| Crystal | Symmetry | Case | Functional | Remark | Result |
|---|---|---|---|---|---|
| wurtzite AlN | P6₃mc, No. 186 | Ir-for-Al substitution (Ir(Al)), charge +1, spin 1/2, about C1 symmetry, nucleus: N with 3 Al at 1.87 to 1.92 Å and 1 Ir at 1.97 Å, 1.97 Å from the atom with the most spin | PBEsol on HSE06 geometries | the sign means little, as η is near 1 | e²Qq/h (¹⁴N) 1.64 MHz |
| wurtzite GaN | P6₃mc, No. 186 | Pd-for-Ga substitution (Pd(Ga)), charge 0, spin 3/2, about C3v symmetry, nucleus: N with 3 Ga at 1.93 to 1.94 Å and 1 Pd at 2.09 Å, 2.09 Å from the atom with the most spin, mean of 4 alike | r2SCAN on HSE06 geometries | - | e²Qq/h (¹⁴N) 0.85 MHz; spin density integrated over the atom's Voronoi cell 0.330 electrons |